Computed values

- Cs3Co2Cl8 (R-3m, rhombohedral): r2SCAN+U+rVV10 formation energy -1.57 eV/atom